Calculated properties

r2SCAN meta-GGA run on trigonal BiScTeO₆ (P3̄1c) finished: shear modulus = 65 GPa, Young's modulus = 168 GPa
r2SCAN meta-GGA run on GdCuO2 (P63/mmc) finished: shear modulus = 32 GPa, Young's modulus = 89 GPa
r2SCAN+rVV10 run on triclinic HgGaGeSi₄As₃ (P1) finished: shear modulus = 48 GPa, Young's modulus = 119 GPa
r2SCAN meta-GGA run on orthorhombic K₅AlO₄ (Pbca) finished: shear modulus = 14 GPa, Young's modulus = 38 GPa
r2SCAN meta-GGA run on cubic Sc₃ZnN (Pm3̄m) finished: shear modulus = 92 GPa, Young's modulus = 217 GPa
r2SCAN meta-GGA run on rhombohedral Mg₃Ti₄N₇ (R3) finished: shear modulus = 182 GPa, Young's modulus = 432 GPa
r2SCAN+rVV10 run on triclinic HgReO₄ (P1̄) finished: shear modulus = 12 GPa, Young's modulus = 32 GPa
r2SCAN meta-GGA run on trigonal NaMg₂B₆C₆ (P3̄1m) finished: shear modulus = 59 GPa, Young's modulus = 151 GPa
r2SCAN meta-GGA run on monoclinic PaTa₂B₃O₁₂ (C2/c) finished: shear modulus = 96 GPa, Young's modulus = 241 GPa
r2SCAN meta-GGA run on orthorhombic MgAuGa (Pnma) finished: shear modulus = 26 GPa, Young's modulus = 71 GPa
r2SCAN meta-GGA run on orthorhombic Ba₅Ca₂Rh₃ (Cmc2₁) finished: shear modulus = 11 GPa, Young's modulus = 29 GPa
r2SCAN meta-GGA run on orthorhombic Al₃ReO₈ (Cmmm) finished: shear modulus = 132 GPa, Young's modulus = 329 GPa
r2SCAN meta-GGA run on Ga5Al7O16 (R3m) finished: shear modulus = 63.5 GPa, Young's modulus = 166 GPa
r2SCAN meta-GGA run on K7GaSbP (C2/m) finished: shear modulus = 3 GPa, Young's modulus = 7 GPa
r2SCAN meta-GGA run on rhombohedral LiMgTi₂NbC₂O₃ (R3m) finished: shear modulus = 89 GPa, Young's modulus = 227 GPa
r2SCAN meta-GGA run on TaGeAs (Pnma) finished: shear modulus = 103 GPa, Young's modulus = 252 GPa
r2SCAN+rVV10 run on tetragonal AlAs (P4₂/mnm) finished: shear modulus = 24 GPa, Young's modulus = 64 GPa [experiment: AlAs (F-43m): shear modulus 42.4 GPa, Young's modulus 116 GPa]
r2SCAN meta-GGA run on rhombohedral BaMo₆O₁₂ (R3̄) finished: shear modulus = 69 GPa, Young's modulus = 172 GPa
r2SCAN+U run on orthorhombic Zn₃MnO₄ (Pmn2₁) finished: shear modulus = 36 GPa, Young's modulus = 100 GPa
r2SCAN meta-GGA run on monoclinic CoSbTe (P2/m) finished: shear modulus = 65 GPa, Young's modulus = 160 GPa
r2SCAN+rVV10 run on orthorhombic Au₂HgAsP (Cmc2₁) finished: shear modulus = 21 GPa, Young's modulus = 58 GPa
r2SCAN+rVV10 run on trigonal BiCdI₂ (P3̄m1) finished: shear modulus = 9 GPa, Young's modulus = 24 GPa
r2SCAN+rVV10 run on tetragonal TlIn₃F₆ (P4/mmm) finished: shear modulus = 10 GPa, Young's modulus = 28 GPa
r2SCAN+rVV10 run on tetragonal BeCl₂ (P4₂/nmc) finished: shear modulus = 8 GPa, Young's modulus = 22 GPa